Compound & Symmetry & System & Theory & Result \\
\hline
Ag$_2$Al$_5$ & R$\bar{3}$m & neutral aluminum vacancy (site 1 of 3), 28-atom supercell & GGA-PBEsol & mean radial displacement of the defect's first coordination shell (positive outward) -0.026 angstrom; largest displacement magnitude among host-lattice atoms 0.067 angstrom \\
ZrTaC$_2$ & P$\bar{3}$m1 & hafnium dopant on a zirconium site (site 2 of 2), on 1 of 9 sublattice sites & GGA-PBEsol & density of states within about 0.4 eV of the Fermi energy 0.251 states/eV per atom \\